{"formula": "zinc blende GaN co-doped with 8.33% Mg and 8.33% Zr on the cation sites", "case": "cell and ions relaxed to zero stress, single Ga40Mg4Zr4N48 SQS cell", "xc": "PBEsol", "remark": "not checked against measurements", "lattice constant a [Å]": 4.554}
{"formula": "clean AlN(10-10)", "case": "reaction InCH3(g) → InCH3* (adsorption of a growth species), 1.23 nm² cell", "xc": "RPBE//r2SCAN+rVV10", "remark": "not checked against measurements", "adsorption energy (negative if bound) [eV]": -1.37}
{"formula": "distorted cubic TaN(100) without adsorbates", "case": "surface Ta atom (bonded to 5 N, and to Cl of the adsorbate; 0.5 Å below the adsorbate-free surface's top heavy atom) beside reacted HCl (split into Cl (on Ta) and H (on Ta)), coverage 0.65 × 10¹⁴ cm⁻²", "xc": "RPBE ΔSCF on r2SCAN+rVV10 geometries", "remark": "its lab check passed, but had no case like this; the thin slab distorts; the surface is metastable, as it has a lower form; the slab is probably too thin, so it may be 0.4 eV off; other products may be lower", "core-level Ta 4f7/2 binding-energy shift (relative to the substrate's own line) [eV]": 0.04}
{"formula": "InGaZnO4 in a low-density amorphous state at 5.24 g/cm³", "case": "In atom (with a share of the trapped electrons; neighbours O at 2.12, 2.27 and 2.35 Å; nearest metal Zn at 3.06 Å; 4.08 Å from the defect) at interstitial H (charge -1; as a hydroxyl; nearest metals Ga at 2.4 Å, Zn at 2.8 Å, In at 2.9 Å, Ga at 3.0 Å and Ga at 3.2 Å)", "xc": "r²SCAN", "remark": "such values missed their lab check, which had only other elements; a learned potential made the glass; it may ionize in a larger cell; metals trap two of the electrons, and in HSE06 such forms are almost never as stable as charge +1; includes a lasting rearrangement of the glass", "quadrupole coupling C_Q of ¹¹⁵In [MHz]": -314, "field-gradient asymmetry η": 0.65}
{"formula": "tungsten (W)", "sg": "Im-3m", "case": "S in an interstitial site at the mixed dislocation with b = (1/2)⟨111⟩ and a 71° angle between line and Burgers vector, b = 1/2⟨111⟩, line direction ⟨111⟩, slip plane (110), defect spacing of 8.2 Å along the line", "xc": "RPBE on PBEsol geometries", "remark": "the same calculation in r2SCAN missed its lab check", "binding energy to the dislocation (positive if they attract) [eV]": 5.88}
{"formula": "Si on Al's site in a stack of amorphous Al2O3 between Ru(0001) electrodes", "case": "2.4 Å from the electrode's outer plane at interface 1, at a site bonded to 3 O + 2 Ru, 10.5×10¹³ per cm²", "xc": "LAK", "remark": "one site in one model; only its sign was checked against measurements", "shift of the electron barrier (positive if the effective work function rises) [eV]": -0.27}
{"formula": "ZrO2:(Al,Ta) in the polar Pca2₁ phase, on 12.5% and 12.5% of cation sites respectively", "case": "stress-free cell, one SQS of composition Zr24Al4Ta4O64, uniform +P to -P reversal, polar ↔ spacer layers", "xc": "HSE06 on r2SCAN+rVV10 geometries", "remark": "not checked against measurements; may be too low, as this method's own top may lie elsewhere", "switching barrier [meV per formula unit]": 0.8}
{"formula": "amorphous In-Ga-Zn-O (In:Ga:Zn = 5:1:6)", "case": "O atom (bonded to 3 In and 1 Zn; 3.38 Å from the defect) at an O vacancy (charge +2; the missing O was bonded to 1 In, 1 Ga and 1 Zn; nearest metals Zn at 2.4 Å, Ga at 2.7 Å, In at 2.8 Å, Zn at 3.2 Å and Zn at 3.3 Å)", "xc": "r²SCAN", "remark": "such values missed their lab check; a learned potential made the glass", "quadrupole coupling C_Q of ¹⁷O [MHz]": -1.67, "field-gradient asymmetry η": 0.86}
{"formula": "a free-standing (110) film of 6 cation layers cut from tetragonal (P42/nmc) HfO2", "case": "indexed on a 3.6 × 3.6 × 5.2 Å cell, with 1 × (O replaced by 2 F) on each face per 26 Å² cell", "xc": "one-shot HSE06 on r2SCAN+rVV10 orbitals and geometries", "remark": "not checked against measurements; it may have no barrier to the lower form; the bare film was held to its symmetry; only metastable", "energy change from the bare film (per O replaced by 2 F, taking up HF and giving off H2O, negative if favorable) [eV]": -2.508, "change in ionisation energy from the bare film (from the bulk band edge, mean of both faces) [eV]": 0.34}
{"formula": "O loss from NbOCl3⁺ to give NbCl3⁺ in the gas phase", "xc": "ωB97M-V//ωB97X-D3(BJ)", "remark": "not checked against measurements", "dissociation energy at 0 K [eV]": 3.76}
{"formula": "Cu (111), bare", "case": "reaction C2H5S* + H2 → EtSH + H* at a full inhibitor layer of ethanethiol (bound by EtSH → C2H5S* + ½ H2; 6.1 per nm²), in-plane cell area 1.48 nm²", "xc": "RPBE//r2SCAN+rVV10", "remark": "r2SCAN+rVV10 missed its lab check on layers' densities and losses", "reaction energy (from the separated reactants to the adsorbed products) [eV]": 0.70, "reaction energy (from the separated reactants to the separated products) [eV]": 0.18, "desorption energy of the gaseous product [eV]": -0.52}
{"formula": "body-centered cubic molybdenum", "case": "molybdenum vacancy diffusion, path: a nearest-neighbour hop", "xc": "PBEsol", "remark": "this method missed its lab check", "lowest principal value of the saddle's elastic dipole less the ground state's orientation average (positive if it expands the crystal) [eV]": -4.7, "middle principal value of the saddle's elastic dipole less the ground state's orientation average (positive if it expands the crystal) [eV]": 2.2, "highest principal value of the saddle's elastic dipole less the ground state's orientation average (positive if it expands the crystal) [eV]": 2.2}
{"formula": "Cu2O(100) slab with 5.6 bridge-bonded OH per nm² (native Cu oxide model)", "case": "reaction O-[C4H12NSi]* + Hf(NMe2)4 → O-Hf(NMe2)3* + [C4H12NSi]NMe2 (Hf(NMe2)4 = tetrakis(dimethylamido)hafnium) at a full inhibitor layer of bis(dimethylamino)dimethylsilane (bound by SiMe2(NMe2)2 + H* → SiC4H12N* + C2H7N; 1.4 per nm²), less one molecule per cell,, in-plane cell area 1.43 nm²", "xc": "HSE06-D3(BJ)//r2SCAN+rVV10", "remark": "not checked against measurements", "transition-state energy (relative to the separated reactants) [eV]": 0.32, "activation barrier (from the adsorbed state) [eV]": 1.96, "reaction energy (from the separated reactants to the adsorbed products) [eV]": 0.02, "reaction energy (from the separated reactants to the separated products) [eV]": -0.57}
{"formula": "clean copper (111) versus OH-terminated amorphous SiO2 (4.1 OH/nm²)", "case": "initial uptake of (cyclopentadienyl)tris(dimethylamido)hafnium after the inhibitor (dimethylamino)trimethylsilane (100 Pa; a layer with a one-molecule gap in each cell wherever it stays), p_precursor = 10 Pa", "xc": "transition-state theory on rev-vdW-DF2//r2SCAN+rVV10 (no better than guessing on published processes)", "remark": "this method missed its lab check on sticking probabilities; first steps on ideal surfaces, not a film's selectivity; one patch of a glass that a learned potential made; the slab has a lower form; this approach missed its lab check on selectivity; uptake on Cu(111) may be too high; uptake on SiO2 is rough", "log10 of the uptake rate on Cu(111) over that on SiO2 (150 °C)": 1.6, "log10 of the uptake rate on Cu(111) over that on SiO2 (250 °C)": 1.5}
{"formula": "the gas-phase reaction SiH3(NHMe) → SiH4 + HN=CH2", "xc": "transition-state theory on CCSD(T)//PBE0-D3(BJ)", "remark": "not checked against measurements", "log10 of the high-pressure rate constant in s⁻¹ (200 °C)": -25.6, "log10 of the high-pressure rate constant in s⁻¹ (300 °C)": -18.9, "log10 of the high-pressure rate constant in s⁻¹ (400 °C)": -14.2}
{"formula": "amorphous ternary oxide containing gallium and zinc in a mole ratio of 1 to 1", "case": "Ga atom (bonded to 4 O at 1.85 to 1.94 Å), defect-free quenched configuration #1", "xc": "r2SCAN with semicore states", "remark": "such values missed their lab check; a learned potential made the glass", "quadrupole coupling C_Q of ⁷¹Ga [MHz]": 22.1}
{"formula": "phosphosilicate glass with one P to eight Si (modelled as Si32P4O74)", "case": "reaction P-O + NH3 → P-NH2 + H-O of one molecule with one P-O bond, at one 1.58 Å bond picked for a low product, with the attacked P bonded to 4 O, and the leaving O to 1 P and 1 Si at an angle of 147° to the bond", "xc": "transition-state theory on r2SCAN+rVV10", "remark": "not checked against measurements; the glass is a bond-switching model; other bonds change too; the highest of 2 saddles; the H passes by way of another atom; a higher saddle may lie on the way; no tunnelling or back reaction", "log10 of the rate per bond in s⁻¹ (in equilibrium with the gas at 1 bar, 400 °C)": -3.5, "log10 of the rate per bond in s⁻¹ (in equilibrium with the gas at 1 bar, 900 °C)": 0.2}
{"formula": "bcc iron", "case": "substitutional silver", "xc": "PBEsol", "remark": "the same calculation in RPBE missed its lab check", "isotropic principal value of the elastic dipole (positive if it expands the crystal) [eV]": 8.7}
{"formula": "gaseous Zr(C5H4tBu)2Cl2", "case": "from the crystal with space group P21, 2 formula units per primitive cell, hypothetical packing copied from the Ti analogue", "xc": "rev-vdW-DF2", "dipole moment [D]": 3.49, "mean Zr-Cl bond length [Å]": 2.430, "mean Zr-C bond length [Å]": 2.546}
{"formula": "(101)-oriented alpha-cristobalite SiO2 with 4.9 Q3 Si-OH surface sites per nm²", "case": "band of the Si-O stretch of OH bonded to Si (mixed with the bend of OH bonded to Si; motion of the slab's own bonds; 3 modes per cell) at the reacting site before the step O-H* + MoOCl4 → O-MoOCl3* + HCl, 1.6 nm² per periodic cell", "xc": "rev-vdW-DF2", "remark": "not checked against measurements", "infrared intensity (per cell, field normal to the surface) [km/mol]": 200}
{"formula": "amorphous Al2O3 with 7.2 OH/nm²", "case": "H2 adsorbed on a full inhibitor layer of benzenethiol (bound by PhSH + OH* → C6H5S* + H2O; 2.7 per nm²), in-plane cell area 1.11 nm²", "xc": "ωB97M-V//r2SCAN+rVV10", "remark": "r2SCAN+rVV10 missed its lab check on layers' densities and losses; includes a surface proton's move; one patch of a glass that a learned potential made; the reference surface relaxed to a lower form; the slab has a lower form", "molecular adsorption energy (negative if bound) [eV]": -0.09}
{"formula": "polar orthorhombic ZrO2 with Te substituting for 3.12% of the cations", "case": "σ = 0, Zr31TeO64 SQS (one configuration), monodomain, direction 1 = longest axis, direction 3 = +P defined from the fluorite structure", "xc": "LDA", "remark": "not checked against measurements", "elastic constant C11 [GPa]": 395, "elastic constant C22 [GPa]": 385, "elastic constant C33 [GPa]": 366, "elastic constant C23 [GPa]": 132, "elastic constant C13 [GPa]": 128, "elastic constant C12 [GPa]": 165}
{"formula": "Hf0.5Zr0.5O2 in the polar orthorhombic Pca2_1 structure with Gd replacing 6.25% and Ce replacing 3.12% of the cations, charge-balanced by vacancies on 1.56% of the O sites", "case": "cell and ions relaxed to zero stress, single Zr15Hf14Gd2CeO63 SQS cell", "xc": "HSE06", "remark": "not checked against measurements", "lattice constant a [Å]": 5.279, "lattice constant b [Å]": 5.081, "lattice constant c [Å]": 5.117}
{"formula": "titanium carbide (TiC)", "sg": "Fm-3m", "case": "randomly distributed substitutional Si on Ti sites, 24% of Ti sites, equivalent to 12.0 per 100 total lattice sites, no thermal vibrations, isotropic average", "xc": "r2SCAN + Kubo-Greenwood on PBEsol geometries", "remark": "not checked against measurements; over 15% unsure, as the sampled cells differ; the extrapolation to zero broadening is over 20% unsure; the cells have too few levels near the Fermi level for a sure extrapolation", "residual resistivity [μΩ cm]": 38.2, "residual resistivity per defect concentration [μΩ cm per % of sites]": 3.2}
{"formula": "otherwise H-saturated Si(001)(2×1) containing rebonded SB steps", "case": "reaction Sb(CH3)3(g) → Sb(CH3)2* + CH3* (dissociative adsorption) at two neighbouring rebonded atoms at a step's foot (bare Si and bare Si), in-plane supercell area 4.73 nm²", "xc": "HSE06-D3(BJ)//r2SCAN+rVV10", "remark": "not checked against measurements", "adsorption energy before reaction (negative if bound) [eV]": -1.78, "reaction energy (from the separated reactants to the product) [eV]": -3.34}
{"formula": "Nb(CH3)_ads + H_ads -> Nb_ads + CH4_ads on NbSi2(10-12) (Si-terminated)", "xc": "harmonic transition-state theory on r2SCAN+rVV10//rev-vdW-DF2", "remark": "the same calculation in rev-vdW-DF2 missed its lab check on barriers; the surface itself rearranges; the saddle is only one stage's, and another may be higher; DFT didn't follow the whole path", "log10 of the forward rate constant in s⁻¹ (200 °C, per site at unit coverages)": 1.9, "log10 of the forward rate constant in s⁻¹ (300 °C, per site at unit coverages)": 3.7, "log10 of the forward rate constant in s⁻¹ (400 °C, per site at unit coverages)": 5.0, "log10 of the backward rate constant in s⁻¹ (300 °C, per site at unit coverages)": 5.2}
{"formula": "AlMe3 adsorbed on bare wurtzite ZnO(10-10)", "case": "intact molecule, surface coverage 0.75 nm^-2", "xc": "r2SCAN+rVV10", "remark": "at best metastable, as a reacted form is lower in r2SCAN+rVV10", "shortest bond from adsorbate C to surface Zn [Å]": 2.07, "shortest bond from adsorbate Al to surface O [Å]": 1.81, "largest change in Al-C bond length on adsorption [Å]": 0.272}
{"formula": "zinc-blende InP", "sg": "F-43m", "case": "W on In's site", "xc": "r2SCAN+rVV10", "distance from the W atom to its nearest neighbour, P (charge +2) [Å]": 2.34, "displacement of the W atom from the lattice site (charge +2) [Å]": 0.04, "distance from the W atom to its nearest neighbour, P (charge +1) [Å]": 2.38, "displacement of the W atom from the lattice site (charge +1) [Å]": 0.04}
{"formula": "a-Si3N4 slab terminated by NH2 (4.3 nm⁻²) and NH (4.3 nm⁻²)", "case": "WF6 adsorbed on a full inhibitor layer of acetylacetone (enol) (bound by Hacac + NH2* → C5H7O2* + NH3; 3.4 per nm²), in-plane cell area 1.16 nm²", "xc": "r2SCAN+rVV10", "remark": "not checked against measurements; one patch of a glass that a learned potential made; the slab has a lower form", "molecular adsorption energy (negative if bound) [eV]": -0.33}
{"formula": "cubic aluminum phosphide", "case": "carbon atom occupying a phosphorus lattice site, q = -1, without phonon-carrier scattering", "xc": "PBEsol (partly with r2SCAN force constants) + T-matrix and Boltzmann transport", "remark": "the same calculation in r2SCAN missed its lab check on dopants that give free carriers; the defect's scattering is probably a little low", "threshold defect concentration (lowering the lattice thermal conductivity at 300 K by 10%) [cm⁻³]": 2.4e+19, "threshold defect concentration (lowering the lattice thermal conductivity at 300 K by 50%) [cm⁻³]": 4e+20}
{"formula": "amorphous ternary oxide containing indium and zinc in a mole ratio of 2 to 1", "case": "In atom (bonded to 6 O at 2.05 to 2.39 Å), defect-free quenched configuration #1", "xc": "r²SCAN", "remark": "such values missed their lab check, which had only other elements; a learned potential made the glass", "quadrupole coupling C_Q of ¹¹⁵In [MHz]": -290, "field-gradient asymmetry η": 0.18}
{"formula": "bare, unpassivated (110) NiAl", "case": "surface Al atom (bonded to 6 Ni and 4 Al, and to I of the adsorbate; level with the adsorbate-free surface's top heavy atom; one of 2 alike) beside reacted TiI4 (split into I3Ti (on Ni) and I (on Al and Ni)), coverage 1.08 × 10¹⁴ cm⁻²", "xc": "RPBE ΔSCF on r2SCAN+rVV10 geometries", "remark": "its lab check passed, but had no case like this; other products may be lower", "core-level Al 2p3/2 binding-energy shift (relative to the substrate's own line) [eV]": 0.20}